Computed values

Q: What does DFT (PBE) give for ScGaAl2N4 in #10?
A: The energy of mixing ΔE_mix (reference states: ScAlN2 and GaAlN2, both in space group R-3m) is 10.97 meV/atom.

Task: estimate the PBE+D2 result for Sc2GaAl3N6 in #12 (remark: doubtful: it includes the strain energy of another functional's geometry).
Answer: energy of mixing ΔE_mix (reference states: ScAlN2 and GaAlN2, both in space group R-3m) 5.900 meV/atom